At the r²SCAN+rVV10 with HSE06 band edges level, a tin atom occupying a gallium lattice site in GaSb (at the chemical-potential limit giving the lowest formation energy, Δμ(Sn) = -0.01 eV, Δμ(Ga) = -0.42 eV (elemental references)) (remark: an unsure finite-size correction; not checked against measurements) shows an E_form at the VBM (q = +1) of -0.07 eV, an E_form at the VBM (q = -1) of 2.17 eV and a defect formation energy with EF halfway between the VBM and CBM of 0.37 eV. At the r²SCAN with HSE06 band edges level, a sulfur atom occupying an oxygen lattice site in rutile SnO₂ (at the chemical-potential limit giving the lowest formation energy, Δμ(S) = -0.5 eV, Δμ(O) = -2.57 eV (elemental references)) (remark: an unsure finite-size correction; not checked against measurements) shows an E_form at the VBM (q = +6) of -4.58 eV, an E_form at the VBM (q = +5) of -3.30 eV, an E_form at the VBM (q = +4) of -2.70 eV and an E_form at the VBM (q = +3) of -0.73 eV. According to r²SCAN with HSE06 band edges, a tungsten atom occupying an aluminum lattice site in yttrium aluminum garnet (Y₃Al₅O₁₂) (16a site, 6-fold coordinated by O, average neighbour distance 1.92 Å, at the chemical potentials giving the lowest formation energy, μ_W = 0 eV and μ_Al = -3.39 eV referenced to the elements) (remark: not checked against measurements) has an E_form at the VBM (q = +2) of -5.47 eV, an E_form at the VBM (q = +1) of -2.04 eV, an E_form at the VBM (q = 0) of 2.31 eV, an E_form at the VBM (q = -1) of 8.28 eV and a defect formation energy with EF halfway between the VBM and CBM of 0.78 eV. According to r²SCAN+rVV10 with HSE06 band edges, a gallium atom occupying a cadmium lattice site in wurtzite CdSe (at the chemical-potential limit giving the lowest formation energy, Δμ(Ga) = 0 eV, Δμ(Cd) = -0.1 eV (elemental references)) (remark: not checked against measurements) has an E_form at the VBM (q = +1) of -1.09 eV and a defect formation energy with EF halfway between the VBM and CBM of -0.29 eV. At the r²SCAN+rVV10 with HSE06 band edges + a hydrogenic model with r²SCAN's band mass level, a zirconium atom occupying an antimony lattice site in tellurantimony (Sb₂Te₃) (at the chemical-potential limit giving the lowest formation energy, Δμ(Zr) = -2.74 eV, Δμ(Sb) = 0 eV (elemental references)) (remark: an unsure finite-size correction; not checked against measurements) shows an E_form at the VBM (q = 0) of 0.72 eV. According to r²SCAN with HSE06 band edges + a hydrogenic model with r²SCAN's band mass, a silicon atom occupying an aluminum lattice site in AlN (at the chemical-potential limit giving the lowest formation energy, Δμ(Si) = 0 eV, Δμ(Al) = -1.02 eV (elemental references)) (remark: not checked against measurements) has an E_form at the VBM (q = 0) of 2.42 eV. According to r²SCAN with HSE06 band edges, a tin atom occupying a tantalum lattice site in orthorhombic Ta₃N₅ (8f position, 6-fold N coordination at mean distance 2.09 Å, chemical potentials vs the elements: Sn 0 eV, Ta -1.68 eV) (remark: not checked against measurements) has an E_form at the VBM (q = +3) of 2.88 eV, an E_form at the VBM (q = +2) of 3.78 eV, an E_form at the VBM (q = -1) of 4.71 eV and a defect formation energy with EF halfway between the VBM and CBM of 3.58 eV. According to r²SCAN with HSE06 band edges, an antimony atom occupying a silicon lattice site in 3C-SiC (at the chemical-potential limit giving the lowest formation energy, Δμ(Sb) = 0 eV, Δμ(Si) = -0.59 eV (elemental references)) (remark: not checked against measurements) has an E_form at the VBM (q = +1) of 1.42 eV and a defect formation energy with EF halfway between the VBM and CBM of 2.53 eV.